Calculated properties

Within r2SCAN ΔSCF on r2SCAN+rVV10 geometries, an F atom (bonded to C; F-C 1.37 Å; one of 3 alike) of intact adsorbed hexafluoroacetylacetone (enol) on monoclinic HfO2 with a fluorinated (001) face carrying bridging fluorine at an areal density of 7.6 nm⁻² (at a coverage of 0.95/nm²) (remark: not checked against measurements; one of several forms of this termination; the surface is metastable, as it has a lower form; at best metastable, as a reacted form is lower) is found to have a core-level F 1s binding-energy shift (relative to F bonded to C in gaseous Hhfac, F-C 1.35 Å) of -1.42 eV, an initial-state part of the F 1s shift (relative to F bonded to C in gaseous Hhfac, F-C 1.35 Å) of -0.10 eV and a final-state (screening) part of the F 1s shift (relative to F bonded to C in gaseous Hhfac, F-C 1.35 Å) of -1.32 eV.
Within PBEsol ΔSCF on r2SCAN+rVV10 geometries, an F atom (bonded to Ta; one of 4 alike) of intact adsorbed TaF5 on OH-terminated amorphous Al2O3 (7.2 OH nm⁻²) (at a coverage of 0.90/nm²) (remark: not checked against measurements; one small patch, and a learned potential made the glass; the surface is metastable, as it has a lower form; a bond of the surface opens) is found to have an EB(F 1s) minus mean EB of the 5 F bonded to Ta in gaseous TaF5 of -3.56 eV.